{"formula": "formation of MoO(OH)ClF₂ from MoO₂F₂ and HCl via gas-phase addition", "xc": "transition-state theory with Eckart tunneling on r²SCAN-D4//ωB97X-D3(BJ)", "remark": "not checked against measurements; part of the path wasn't followed, so the barrier may be higher; may be far slower at low pressure", "log10(k∞/cm³ molecule⁻¹ s⁻¹) at 100 °C": -18.2, "log10(k∞/cm³ molecule⁻¹ s⁻¹) at 200 °C": -17.2, "log10(k∞/cm³ molecule⁻¹ s⁻¹) at 300 °C": -16.5, "log10(k∞/cm³ molecule⁻¹ s⁻¹) at 400 °C": -16.0}
{"formula": "N-for-O substitution in the W(110)/a-HfO₂/W(110) stack (excess O: 6.2 nm⁻²)", "case": "1.3 Å from the electrode's outer plane at interface 1, at a site bonded to 1 Hf + 2 W, 8.8×10¹³ per cm²", "xc": "HSE", "remark": "one site in one model; only its sign was checked against measurements", "electron injection barrier shift (positive = EWF increase) [eV]": 0.01}
{"formula": "Ru(0001) with one hcp-bound O atom per four top-layer Ru atoms (2×2 periodicity)", "case": "surface Ru atom (bonded to O and 9 Ru, and to 2 C of the adsorbate; 0.9 Å below the adsorbate-free surface's top heavy atom; one of 3 alike) beside intact adsorbed benzene, coverage 0.99 per nm²", "xc": "r²SCAN+rVV10", "d(Ru–O) [Å]": 2.07, "minimum Ru–Ru bond length [Å]": 2.72, "largest bond length d(Ru–Ru) [Å]": 2.81, "Ru(surface)-C(adsorbate) bond distance [Å]": 2.21}
{"formula": "monoclinic HfO2", "sg": "P21/c", "case": "interstitial H next to interstitial H, net spin 1 μB at charge +1 and 0 μB at charge 0, in a metastable form at charge +1", "xc": "HSE", "remark": "one charge is never the lowest (negative U); such values missed their lab check", "Franck–Condon relaxation energy in charge state 0 after a vertical transition from charge state +1 [eV]": 4.37}
{"formula": "Al(C₂H₅)F(ads) → AlF(ads) + C₂H₅(ads) on mixed-terminated (Al/Rh) RhAl(110)", "xc": "r²SCAN+rVV10//rev-vdW-DF2", "remark": "the same calculation in rev-vdW-DF2 missed its lab check", "activation barrier relative to the adsorbed reactant [eV]": 0.56}
{"formula": "Si₃₂P₄O₇₄ model of phosphosilicate glass with one phosphorus atom per eight silicon atoms", "case": "one CH4 molecule, at one cell's bottleneck, in a ring of 7 Si, 2 P and 9 O atoms, centred 1.8 Å from the nearest atom of the undisturbed glass, closest contact H to O 2.02 Å", "xc": "r²SCAN+rVV10", "remark": "the glass is a bond-switching model", "jump length across the barrier [Å]": 3.7, "maximum net displacement of a glass atom in the jump over the barrier [Å]": 0.7, "energy barrier for that single jump from its higher-energy side at coarser settings [eV]": 0.38, "hopping barrier for that one jump from its deeper minimum, using coarser settings [eV]": 1.27}
{"formula": "Hf_Ni defect 0.5 Å beneath the Ni/Si-terminated (111) surface of NiSi", "case": "axes b < a < c", "xc": "rev-vdW-DF2", "remark": "this method missed its lab check on pure metals; metastable, as a structure with a displaced host atom lies lower; reference state: metastable, as a structure with a displaced host atom lies lower", "impurity segregation energy, E(this site) − E(same site type 4.0 Å deep) [eV]": -1.58}
{"formula": "alpha-quartz SiO2", "sg": "P3221", "case": "Ga on Si's site next to N on O's site, charge +1, spin 1/2, about C1 symmetry, nucleus: Ga with 3 O at 1.74 to 2.06 Å and 1 N at 1.95 Å, part of the defect, 1.95 Å from the atom with the most spin", "xc": "HSE", "CQ(⁶⁹Ga) [MHz]": -58.8, "η": 0.89, "local spin population from Voronoi analysis [electrons]": -0.005, "s-orbital spin population in the atom's PAW sphere [electrons]": -0.005, "atomic p spin population ρp (PAW sphere) [electrons]": -0.007, "d-projected spin magnetization within the atom's PAW sphere [electrons]": 0.004}
{"formula": "dissociative electron attachment to gas-phase C₂F₃I producing CFI⁻ and CF₂", "case": "parent molecule: trifluoroiodoethylene", "xc": "CCSD(T)//ωB97X-D3(BJ)", "remark": "not checked against measurements", "thermochemical threshold Eth(0 K) [eV]": 2.11}
{"formula": "hydroxylated monoclinic ZrO2(-111), with 4.5 bridging OH per nm²", "case": "reaction O-[C5H13O2Si]* + Hf(NMe2)4 → O-Hf(NMe2)3* + [C5H13O2Si]NMe2* (Hf(NMe2)4 = tetrakis(dimethylamido)hafnium) at a full inhibitor layer of trimethoxy(propyl)silane (bound by Si(nPr)(OMe)3 + H* → SiC5H13O2* + CH4O; 2.3 per nm²), less one molecule per cell,, 1.33 nm² cell, gas at 10 Pa", "xc": "transition-state theory on optB88-vdW//r²SCAN+rVV10", "remark": "not checked against measurements; from a constrained structure, not a true saddle; the product can fall back, so it assumes a further step that takes 1 s; the true top may be higher; with estimated vibrations", "log10(net TOF / s⁻¹) at 150 °C, without competing reactions": -22.9, "log10(net TOF / s⁻¹) at 250 °C, without competing reactions": -19.4, "log10(net TOF / s⁻¹) at 350 °C, without competing reactions": -19.7}
{"formula": "bare (0001) face of cobalt", "case": "reaction Hf(NMe2)4 → C8H23HfN4* + H* (by C-H scission; Hf(NMe2)4 = tetrakis(dimethylamido)hafnium) at a full inhibitor layer of aniline (bound by aniline → C6H6N* + ½ H2; 2.0 per nm²), less one molecule per cell,, 1.47 nm² cell", "xc": "r²SCAN+rVV10", "remark": "not checked against measurements", "ETS − E(separated reactants) [eV]": -0.59, "activation barrier from the adsorbed state [eV]": 0.67}
{"formula": "S substituting for Al at the coincidence interface of Al3Sc(111) with Ti(0001)", "case": "one solute atom per 0.87 nm², matched at 1:4 surface cells, rotated by 0°, Ti strained by -1.6% and -1.6%", "xc": "GGA-PBEsol", "remark": "the same calculation in r2SCAN missed its lab check; an idealized interface, with no sites tried inside the Ti; the conductor would break within itself first", "ΔW_sep per solute atom (Rice-Wang), solute on the Ti fracture surface, negative for embrittlement [eV]": -1.35}
{"formula": "O in-diffusion at Si-terminated tetragonal WSi₂(112)", "case": "the most weakly bound atom of an adsorbed layer of 9.7 O atoms/nm² (8 per cell), with the others left on the surface, from its most stable site on the surface to that up to 2.15 Å deep", "xc": "rev-vdW-DF2 + harmonic transition-state theory", "remark": "not checked against measurements; the layer reconstructs the surface, and other reconstructions may be lower", "log₁₀(k/s⁻¹) at 200 °C": -5.1, "log₁₀(k/s⁻¹) at 300 °C": -2.0, "log₁₀(k/s⁻¹) at 400 °C": 0.3}
{"formula": "zinc blende GaN with B on 4.17% of the cation sites", "case": "stress-free, one quasi-random Ga46B2N48 cell", "xc": "LDA", "remark": "not checked against measurements", "lattice constant a [Å]": 4.420}
{"formula": "orthorhombic N₅Ta₃", "xc": "rev-vdW-DF2", "remark": "not checked against measurements", "harmonic formation enthalpy at 298 K relative to solid Ta and gaseous N₂ at 1 bar [eV/atom]": -1.163}
{"formula": "fivefold-coordinated site on the α-AlF₃ (011̄2) surface", "case": "ligand transfer F* + AlCl(CH3)2 → CH3* + AlFCl(CH3), which hands CH3 to a top Al atom (originally bonded to 5 F), 1.92 nm² cell", "xc": "transition-state theory on ωB97M-V//r²SCAN+rVV10", "remark": "r2SCAN+rVV10 missed its lab check on barriers; a higher saddle may lie on the way; the products lie above the transition state; the saddle may be that of another motion", "base-10 logarithm of the forward rate constant in s⁻¹ at 150 °C, with the adsorbed state as the initial state": 2.9, "base-10 logarithm of the forward rate constant in s⁻¹ at 250 °C, with the adsorbed state as the initial state": 4.5, "base-10 logarithm of the forward rate constant in s⁻¹ at 350 °C, with the adsorbed state as the initial state": 5.5}
{"formula": "MoO₂Br₂ on the (321) surface of molybdenum", "xc": "detailed balance with unit sticking on rev-vdW-DF2", "remark": "this method missed its lab check on binding energies; some starts fell apart, so it may be short-lived", "lg(k_des/s⁻¹) at T = 200 °C": -50.0, "lg(k_des/s⁻¹) at T = 300 °C": -38.1, "lg(k_des/s⁻¹) at T = 400 °C": -29.8}
{"formula": "aqueous [In(C6H5N3)(H2O)5]³⁺", "case": "octahedral, singlet, ligand bound by 1 ring N, protonated at ring N; ligand, in any protonation state: benzotriazole", "xc": "B3LYP-D4/C-PCM with no outer waters", "largest harmonic vibrational wave number ν̃ [cm-1]": 3792}
{"formula": "surface reaction Si₃H₈(ad) → SiH₃SiHSiH₃(ad) + H(ad) on the Si termination of C54-TiSi₂(111) in the presence of 10.3 preadsorbed Cl atoms per nm²", "case": "1.36 nm² cell", "xc": "rev-vdW-DF2", "remark": "this method missed its lab check on clean surfaces' barriers; the surface itself rearranges; the layer rearranges into a lower form than its reference; an adsorbed state may be short-lived; the layer rearranges into a higher form than its reference, and a lower one may exist; the layer has a lower arrangement that the search missed; counts from the reactant's rearranged layer; the top may be too high, as its layer is in a higher form than the reactant's; may include a further rebuilding of the surface", "Ea,rev (from separately adsorbed products) [eV]": 1.76}
{"formula": "monoclinic P21/c Hf₀.₅Zr₀.₅O₂ with uncompensated V_O on 3.12% of the O sites", "case": "stress-free, one quasi-random Hf16Zr16O62 cell", "xc": "r²SCAN+rVV10", "remark": "not checked against measurements", "εr^S (static, mean)": 18.8, "mean optical dielectric constant": 5.16, "lowest principal static dielectric constant at constant strain": 15.4, "intermediate principal static κ at fixed strain": 19.4, "greatest principal value of the static relative permittivity tensor at zero strain change": 21.5}
{"formula": "GaN", "case": "vacancy on the Ga sublattice complexed with Al on the Ga site, charge 0, spin 3/2, about Cs symmetry, nucleus: Ga with 4 N at 1.91 to 1.96 Å, 3.83 Å from the atom with the most spin, mean of 2 alike", "xc": "PBEsol on HSE06 geometries", "remark": "the sign means little, as η is near 1", "CQ(⁶⁹Ga) [MHz]": 8.80}
{"formula": "asymmetric Σ3 [11̄0] tilt boundary with (441) and (225) boundary planes in RuAl with the CsCl structure", "xc": "RPBE", "remark": "not checked against measurements", "work of separation of the interface [J/m2]": 3.35}
{"formula": "process TaF₅(g) + e⁻ → TaF₄(g) + F⁺(g) + 2e⁻", "xc": "CCSD(T)//ωB97X-D3(BJ)", "remark": "not checked against measurements", "thermochemical threshold Eth(0 K) [eV]": 23.34}
{"formula": "D024 HfPt3", "sg": "P63/mmc", "case": "r2SCAN structure", "xc": "LAK", "G/A (ballistic) across (0001) [×10¹⁵ S/m²]": 0.137, "G/A (ballistic) across (101̄0) [×10¹⁵ S/m²]": 0.0888, "G/A (ballistic) across (112̄0) [×10¹⁵ S/m²]": 0.0893, "G/A (ballistic) across (101̄1) [×10¹⁵ S/m²]": 0.103}
{"formula": "hexagonal CSi", "sg": "P6₃mc", "case": "(101̄1) facet, 4H polytype, 15.5 Å slab, relaxed in the 1×1 cell, cut between atomic planes 0.48 Å apart, with Si outermost on one side and C on the other, on the side cut with Si outermost, for the outermost Si atom", "xc": "r²SCAN", "remark": "may depend on the slab's thickness", "outward displacement from the ideal bulk position [Å]": -0.07, "lateral displacement relative to the bulk-terminated position [Å]": 1.09, "q_Bader [e]": 1.92, "minimum Si-C distance [Å]": 1.883, "local magnetic moment [μ_B]": 0.24}
{"formula": "diamond cubic Si", "sg": "Fd-3m", "case": "Se on Si's site, charge +1, spin 1/2, about Td symmetry, nucleus: Si with 3 Si at 2.34 Å and 1 Se at 2.53 Å, with the most spin, mean of 4 alike", "xc": "PBEsol on HSE06 geometries", "local spin population from Voronoi analysis [electrons]": 0.095}
{"formula": "1L-SnSe in the SnS-type phase", "case": "at +2% biaxial strain, uniform polarization reversal at fixed lattice", "xc": "HSE06 on r²SCAN+rVV10 geometries", "remark": "not checked against measurements; not at this method's own saddle", "energy barrier ΔE for ferroelectric switching [meV per 4-atom cell]": 85.07}
{"formula": "an N dangling bond (backed by two Al and one Ga) near the interface of Si3N4 on the polar faces of Al0.25Ga0.75N", "case": "1.0 Å into the Al0.25Ga0.75N from interface 2, the N face, (000-1), of Al0.25Ga0.75N against Si3N4", "xc": "HSE", "remark": "one site in one model; this method failed its lab check on Si and SiC", "defect transition level (0/-1) above EV of Al₀.₂₅Ga₀.₇₅N [eV]": 1.44, "trap level (0/-1) below EC of Al₀.₂₅Ga₀.₇₅N [eV]": 2.28, "thermodynamic transition level ε(0/-1) relative to the valence band maximum of amorphous Si₃N₄ [eV]": 0.96, "(0/-1) charge transition level below the CBM of amorphous Si₃N₄ [eV]": 3.48}
{"formula": "In-Ga-Zn oxide (amorphous, 5:1:6 metal atomic ratio)", "case": "O atom (neighbours Zn at 1.97 Å (which has 4 O), Zn at 2.06 Å (5 O), In at 2.09 Å (6 O)), defect-free, quenched sample 3, 1 eV broadening, energy scale calibrated to ZnO's measured peak", "xc": "r²SCAN with half a core hole", "remark": "such values missed their lab check; a learned potential made the glass", "O K-edge XANES peak energy (peak 5 of 5) [eV]": 545.8}
{"formula": "gas-phase dissociative ionization e⁻ + GaBr3(thf) → GaBr3 + THF⁺ + 2 e⁻", "case": "thf: tetrahydrofuran", "xc": "B2GP-PLYP-D3(BJ)//ωB97X-D3(BJ)", "remark": "not checked against measurements", "thermochemical threshold Eth(0 K) [eV]": 10.55}
{"formula": "Zr_W-V_Se defect pair in a free-standing 2H-WSe₂ monolayer", "xc": "HSE", "remark": "not checked against measurements", "binding energy of the complex (neutral pair from neutral constituents, positive if bound) [eV]": 0.22}
{"formula": "interstitial O in amorphous In-Ga oxide (In:Ga = 3:1)", "case": "at a site where it rests at charge 0 as a peroxide ion, with O bonded to Ga at 2.04 Å, In at 2.14 Å, and O bonded to In at 2.16 Å, In at 2.32 Å, In at 2.40 Å, Fermi level at the conduction band minimum, against ½O2", "xc": "HISS", "remark": "a learned potential made the glass; not checked against measurements, and a related check on crystals missed; a single hole may be bound too weakly; one site in one model", "E_f (q = -1) [eV]": 0.51}